Calculated properties

tungsten (space group Im-3m, cubic), W-site Re impurity at the screw dislocation (b = 1/2⟨111⟩), b = 1/2⟨111⟩, ξ ∥ ⟨111⟩, defect repeated periodically every 8.2 Å along the line | DFT-PBEsol | distance from Re to its nearest atom (at the core) 2.65 Å | Löwdin charge of Re (at the core) 0.19 e | distance of its best site from the core's centre 1.5 Å | excess Voronoi volume of its best site in the clean core 3.4 %